Calculated properties

mBEEF predicts that a sheet of VS₂ (vanadium disulfide) (Cmce) (2 ML) has an ionization potential (IP) of 6.12 eV. DFT (PBEsol) gives the (010) TiVO₄ surface (Imm2) (thickness t = 7.5 Å) a work function of 4.58 eV. WC predicts that Au₃TaS₄ (P4̄3m) (remark: doubtful: it includes the strain energy of another functional's geometry) has an enthalpy of formation of -0.34 eV atom⁻¹. DFT (r2SCAN) predicts that the (100) surface of Ca2Bi3 (C2/m) (12.0 Å film) has an avg. NN distance rNN of 3.218 Å, a film thickness measured between the outermost atomic centers of 11.00 Å and a shortest interatomic distance of 3.047 Å. hybrid DFT (HSE06) predicts that the neutral V_S defect (site 3 of 3) in Gd₃CuSnS₇ (P6₃) (24-atom simulation cell) has a theoretical largest energy gap near the Fermi level of 1.243 eV, a theoretical energy separation between the highest filled and lowest empty states of 1.095 eV, a M_tot per cell of 42 μ_B and a maximum spin magnetic moment on a single atom of 6.878 μ_B. DFT (PBEsol) gives the (11-20) surface of Ba2Pd6SiAs (R-3m) (10.0 Å film) a theoretical energy band gap of 0.00 eV. hybrid DFT (HSE06) predicts that the (110) surface of CaMgY2 (P4/mmm) (7.9 Å film) has a work function of 3.08 eV. r²SCAN+D3(BJ)-ATM predicts that the (112̄0) MgTi₄InN₂ surface (P6̄m2) (thickness t = 6.1 Å) has an average DOS within approximately ±0.2 eV of the Fermi level of 0.691 states/eV per atom. DFT (r2SCAN) gives Ba2SrCu3As3 (R32) a bulk modulus K of 59 GPa. hybrid DFT (HSE06) predicts that a (101) film of V₈Sn (thickness ≈ 12 Å, indexed as {310} in the underlying cubic cell) (remark: doubtful: this k-mesh is coarse for a metal) has a work function of 3.61 eV. DFT (PBEsol) gives BaAg₂BiAs (P4/nmm) a unit-cell edge length a of 4.683 Å, a cell length c of 11.51 Å, a crystallographic density Dx of 8.378 g/cc, an avg. NN distance rNN of 2.844 Å and a shortest interatomic distance of 2.538 Å. DFT (PBEsol) gives the Ga_Si defect in WCoGe₂Si₂ (P4/mmm) (with 25% gallium) an average DOS within approximately ±0.4 eV of the Fermi level of 0.286 states/eV per atom. r²SCAN+SOC gives the (110) Y₄RuCu₃ surface (P4/mmm) (thickness t = 4.8 Å) (remark: doubtful: it includes the strain energy of another functional's geometry) a surface energy of 1.16 J/m2. DFT-LDA predicts that the (001) CrAl₈ surface (I4/mmm) (thickness t = 7.8 Å) (remark: doubtful) has a spin polarization P close to the Fermi level of -4.78 %. r²SCAN+D3(BJ) predicts that Ti2ZrMoC4 (R3m) has an average DOS within approximately ±0.2 eV of the Fermi level of 0.251 states/eV per atom. r²SCAN+rVV10 gives the Ag_Si defect in reidite (zirconium silicate) (1 of 4 replaced) a M_tot per cell of 1 μ_B and a maximum spin magnetic moment on a single atom of 0.291 μ_B. DFT (r2SCAN) predicts that the (100) surface of YScAs (P4/nmm) (12.2 Å film) has a surface energy of 1.27 J/m2. DFT (PBEsol) gives the (11-20) surface of Co4NiAl3 (R3m) (3.9 Å film) a net spin moment of 0.78 Bohr magnetons per atom. BEEF-vdW gives the neutral Br_I defect in ordered AgBr₀.₇₅I₀.₂₅ (I4̄2m) (32-atom supercell, referenced to the pure elements) a formation energy E_f of -0.15 eV. optPBE-vdW gives the (001) SrZnGa₂ surface (Cmcm) (thickness t = 10.1 Å) (remark: doubtful: it includes the strain energy of another functional's geometry) a surface energy of 0.87 J/m2. DFT (r2SCAN) predicts that Au5Ag2Al (Pbam) (remark: doubtful: it includes the strain energy of another functional's geometry) has an enthalpy of formation of -0.15 eV atom⁻¹. DFT (PBEsol) gives the neutral Vac_W defect (14-fold site) in V₄W₃ (I4/mmm) (supercell size: 35 atoms, chemical potential limit: V-rich) a formation energy E_f of 3.65 eV. HSE06+D3(BJ) gives a sheet of W₃S₄Te₂ (Cm) (layer number N = 1) (remark: doubtful: it includes the strain energy of another functional's geometry) an enthalpy of formation of -0.50 eV atom⁻¹. HSE03 predicts that the (101̄0) Y₃MnAl₃Si₂ surface (P6̄2m) (thickness t = 5.9 Å) (remark: not the ground state) has an average DOS within approximately ±0.2 eV of the Fermi level of 0.313 states/eV per atom, a spin polarization P close to the Fermi level of -41.94 % and a maximum spin magnetic moment on a single atom of 3.918 μ_B. hybrid DFT (HSE06) predicts that SrYSb (I4/mmm) (remark: doubtful: it includes the strain energy of another functional's geometry) has an enthalpy of formation of -0.96 eV atom⁻¹. hybrid DFT (HSE06) gives LuScC₃N₆ (R3) a crystallographic density Dx of 3.535 g/cc, an avg. NN distance rNN of 1.404 Å, a unit-cell edge length a of 6.134 Å, a cell length c of 14.71 Å, a mean Lu–neighbor distance (6 nearest neighbors) of 2.317 Å and a mean Sc–neighbor distance (6 nearest neighbors) of 2.220 Å. optB86b-vdW predicts that the As_Cr defect in C15 TiCr₂ (1 of 16 replaced) (remark: doubtful: it includes the strain energy of another functional's geometry) has a ΔE_sub of -1.05 eV. DFT (PBEsol) gives the (100) Zr₄RhGe surface (I422) (thickness t = 9.8 Å) a work function of 3.36 eV. DFT (PBEsol) predicts that LuCuO₂ (R3̄m) has an enthalpy of formation of -2.37 eV atom⁻¹. optB86b-vdW gives Si substituting for Ga in In3Ga2AlAs6 (Pmm2) (1 in 4) a theoretical energy separation between the highest filled and lowest empty states of 0.000 eV. HSEsol predicts that the (101̄1) Pt₂CuIn₄ surface (R3̄m) (thickness t = 3.7 Å) has an average DOS within approximately ±0.2 eV of the Fermi level of 0.468 states/eV per atom. DFT (r2SCAN) predicts that the Pb_Al defect in GaAlS₂Se (Cm) (1 of 6 replaced) has a ΔE_sub of 2.86 eV.